Formula & Space group & Case & Method & Remark & Result \\
\hline
layered hexagonal (held flat) ZnO with Li on 8.33% of the cation sites and Ga on 8.33% of the cation sites & - & stress-free, one quasi-random Zn40Li4Ga4O48 cell & PBEsol & not checked against measurements & lattice constant a 3.401 Å; lattice constant c 4.450 Å \\
Si(001)-(2×1):Cl with rebonded SB steps & - & reaction GeH2(g) + Cl* → GeH2Cl* (insertion in a surface bond) at a surface Si atom that is rebonded to a step, 4.73 nm² supercell & transition-state theory on rev-vdW-DF2//r2SCAN+rVV10 & not checked against measurements & log10 of the rate constant of crossing the barrier in s⁻¹ (from the adsorbed state, 800 °C) 8.0; log10 of the rate constant of crossing the barrier in s⁻¹ (from the adsorbed state, 1000 °C) 8.8 \\
gas-phase elimination of an atomic chlorine anion from GaCl$_{2}$(NH$_{2}$)⁻ to leave GaCl(NH$_{2}$) & - & - & ωB97M-V//ωB97X-D3(BJ) & not checked against measurements & dissociation energy at 0 K 1.90 eV \\
polar orthorhombic (Pca21) ZrO2 with Sr on 3.12% of the cation sites and compensating vacancies on 1.56% of the O sites & - & (111) film at -1% biaxial strain, one quasi-random Zr31SrO63 cell, uniform polarization reversal with the polar and spacer layers swapping roles & r2SCAN & not checked against measurements & switching barrier 42.4 meV per formula unit; energy of the reversed state relative to the start, with the dopants left in place 25.2 meV per formula unit; spontaneous polarization (half the charge switched along c) 48.3 μC/cm² \\
gaseous HfCl(NMe2)3⁺ & - & doublet, cation of: chlorotris(dimethylamido)hafnium & ωB97X-D3(BJ) & - & zero-point energy 6.703 eV \\
gaseous TiHCl & - & name: chlorohydridotitanium & ωB97M-V//ωB97X-D3(BJ) & - & Ti 3d share of the orbital emptied by vertical ionization 58 %; Ti 4s share of the orbital emptied by vertical ionization 33 %; share of the orbital emptied by vertical ionization that lies outside the free atoms' occupied shells 4 %; root-mean-square radius of the orbital emptied by vertical ionization 1.4 Å \\
Si-N bond breaking in silicon nitride (modeled by the cluster Si(OH)$_{3}$-NHSiH$_{3}$) by H2O with assistance from 1,2-ethanediamine in aqueous solution & - & associative attack at 1 molar etchant, with 3 more water molecules included explicitly & ωB97M-V/SMD//B3LYP-D4 & this method missed its lab check; the change with temperature is unreliable; ωB97M-V's Si-N barriers are far below those from measured etch rates & Gibbs energy barrier at 80 °C (largest rise from the reactants or any minimum reached first) 80.3 kJ/mol; log10 of the Eyring rate per bond in s⁻¹ (80 °C, 1 mol/L of etchant) 1.0 \\
gas-phase reaction BBr3(AsH3) → BBr3 + AsH3 & - & - & ωB97M(2)//PBE0-D3(BJ) & this method missed its lab check & bond dissociation enthalpy at 298 K 14.3 kJ/mol \\
reaction AlH(iPr-amd)* → Al(iPr-amd)* + H* on Cu(111) & - & iPr-amd: N,N'-diisopropylacetamidinate & harmonic transition-state theory on r2SCAN+rVV10//rev-vdW-DF2 & the same calculation in rev-vdW-DF2 missed its lab check on barriers & log10 of the forward rate constant in s⁻¹ (200 °C) 13.0; log10 of the forward rate constant in s⁻¹ (300 °C) 13.1; log10 of the forward rate constant in s⁻¹ (400 °C) 13.1; log10 of the backward rate constant in s⁻¹ (300 °C, per site at unit coverages) 11.4 \\
SiO$_{2}$/Si(001) interface (model 2) & - & Si dangling bond (backed by three Si, a centre of the Pb family) near the interface, 1.1 Å into the Si from interface 1, total charge 0, reaction: Si-H → H in one of that atom's back bonds & r2SCAN + transition-state theory with a kT/h prefactor & one path at one site in one model; the same calculation in HSE06 missed its lab check & log10 of the zero-point-corrected forward rate per second (at 125 °C) -7.1; log10 of the zero-point-corrected forward rate per second (at 400 °C) 1.3; log10 of the zero-point-corrected reverse rate per second (at 125 °C) 10.7; log10 of the zero-point-corrected reverse rate per second (at 400 °C) 11.9 \\
Al3Sc & Pm-3m & slip by 1/6[11-2] on (111), between atomic planes 2.34 Å apart, under 2% tensile biaxial strain in the plane & LDA on r2SCAN geometries & not checked against measurements & unstable stacking fault energy (relaxed only along the normal) 614 mJ/m²; fault energy after the whole slip (relaxed only along the normal) 574 mJ/m² \\
amorphous InGaZnO_x (In/Ga/Zn molar ratio 1/2/1) & - & O atom (bonded to 2 In, 1 Ga and 1 Zn; 3.42 Å from the defect) at interstitial H (charge +1; as a hydroxyl; nearest metals Zn at 2.4 Å, Zn at 2.5 Å, Zn at 2.7 Å, Ga at 3.1 Å and Ga at 3.1 Å) & LAK on r2SCAN geometries & such values missed their lab check; a learned potential made the glass; the sign means little, as η is near 1 & quadrupole coupling C_Q of ¹⁷O -2.73 MHz \\
(0001) face of alpha-quartz SiO$_{2}$ bearing 9.7 fluorine atoms per square nanometer & - & etch step (*O)2SiF2 + COF2(g) → (*O)SiF3 + *OCOF (COF2 breaking the Si-O back bond), cell area 1.44 nm² & r2SCAN+rVV10 & - & length of the new Si-F bond in the product 1.57 Å; length of the new O-C bond in the product 1.34 Å \\
dissociative ionization of gaseous Fe(CO)$_{2}$(NO) to Fe(CO)$_{2}$⁺ + NO + 2e⁻ by electron impact & - & - & B2GP-PLYP-D3(BJ)//ωB97X-D3(BJ) & not checked against measurements & thermochemical threshold energy at 0 K 7.85 eV \\
low-density amorphous InGaZnO$_{4}$ (5.24 g/cm³) & - & 10 O atoms (those within 4 Å of the defect) at an O vacancy holding one H (charge +1; as H on metal; the missing O was bonded to 2 Ga and 1 Zn; nearest metals Ga at 1.7 Å, Zn at 1.8 Å, Ga at 2.8 Å, Zn at 3.4 Å and Ga at 3.7 Å) & r2SCAN & not checked against measurements; a learned potential made the glass; the structure isn't a minimum in HSE06; includes a lasting rearrangement of the glass; without the cell's charged background, about 0.2 eV higher per unit of positive charge & mean initial-state O 1s binding-energy shift (relative to the same atoms without the defect) 0.24 eV \\
gaseous InBrI & - & name: bromoiodoindium & binary-encounter-Bethe (BEB) theory on Hartree-Fock orbitals with an ωB97M-V threshold & not checked against measurements & electron-impact ionization rate coefficient (Maxwellian electrons, kT = 2 eV) 6.7e-16 m³/s; electron-impact ionization rate coefficient (Maxwellian electrons, kT = 3 eV) 4.8e-15 m³/s; electron-impact ionization rate coefficient (Maxwellian electrons, kT = 5 eV) 2.6e-14 m³/s; electron-impact ionization rate coefficient (Maxwellian electrons, kT = 10 eV) 1.2e-13 m³/s \\
N_O defect in amorphous In$_{2}$O$_{3}$ & - & - & HSE06 & a learned potential made the glass; not checked against measurements, and a related check on crystals missed; a single hole may be bound too weakly & standard deviation over sites of the effective correlation energy U 0.68 eV \\
PH$_{2}$PH⁻ + H dissociation channel of electron attachment to an isolated P$_{2}$H$_{4}$ molecule & - & parent molecule: diphosphane & B2GP-PLYP-D3(BJ)//ωB97X-D3(BJ) & not checked against measurements & thermochemical threshold energy at 0 K 1.76 eV \\
aqueous conversion of [Zn(HCO3)(OH)(H2O)3] (trigonal bipyramidal, singlet, ligand bound by 1 O, protonated at O) to [Zn(CO3)(H2O)3] (trigonal bipyramidal, singlet, ligand bound by 2 O) & - & balanced by liquid water; ligand, in any protonation state: carbonate & r2SCAN-D4/SMD//B3LYP-D4 with no outer waters & not checked against measurements & standard Gibbs energy change at 25 °C 6.0 kJ/mol \\
wurtzite AlN alloyed with In and Y at 8.33% and 8.33% of the cation sites, respectively & - & relaxed lattice parameters and positions (zero stress), one Al$_{40}$In$_{4}$Y$_{4}$N$_{48}$ SQS, no configurational averaging & LDA & - & static permittivity perpendicular to c (at fixed strain) 9.11; static permittivity along c (at fixed strain) 10.84 \\
(0001) surface of AlN with three fluorine atoms for every four outermost aluminum atoms & - & Al atom (in AlCl2; bonded to 2 Cl, and to 2 F of the surface) of reacted AlCl3 (split into AlCl2 (on Al and F) and Cl (on Al)), adsorption density 1.00 nm⁻² & PBEsol ΔSCF on r2SCAN+rVV10 geometries & its lab check passed, but had no case like this; the slab has an unscreened polarization field; the slab's own field lowers the top's lines by roughly 0.55 eV against the substrate's; other products may be lower & core-level Al 2p3/2 binding-energy shift (relative to the substrate's own line) 2.40 eV \\
Re$_{2}$Al intermetallic & I4/mmm, No. 139 & ideal stoichiometry & RPBE + transition-state theory with r2SCAN vibrations & the same calculation in r2SCAN missed its lab check on diffusion in compounds; a lower path may exist & Arrhenius activation energy at 300 °C of the net-transport (not tracer) diffusivity of Al (along c) 6.92 eV; log10 of the net-transport (not tracer) diffusivity of Al in cm²/s at 100 °C (along c) -91.2; log10 of the net-transport (not tracer) diffusivity of Al in cm²/s at 300 °C (along c) -58.6; log10 of the net-transport (not tracer) diffusivity of Al in cm²/s at 400 °C (along c) -49.6 \\
O at the asymmetric 52.2° grain boundary (3 -4 0)/(2 -11 10) (Σ75) in CsCl-type NiAl & - & lowest arrangement found, 1.63 solute atoms per nm² & PBEsol + Landauer transport & the same calculation in r2SCAN missed its lab check on pure metals' clean boundaries; the solute changed the boundary's structure; a lower structure may exist; may depend on the cell's size; may not be converged & specific resistance added to the clean boundary's 0.143 fΩ m²; specific resistance 0.832 fΩ m²; mean electron reflection probability (incident from the (3 -4 0) grain) 46.0 %; mean electron reflection probability (incident from the (2 -11 10) grain) 46.4 %; Landauer conductance per area 0.5559 ×10¹⁵ S/m² \\
pair of neutral Zn and Cs atoms in vacuum & - & head-on approach along the lowest potential curve found, at the stated c.m. energy & scalar-relativistic ωB97M-V & not checked against measurements & distance of closest approach (at 1000 eV) 0.650 Å; distance of closest approach (at 3000 eV) 0.4627 Å \\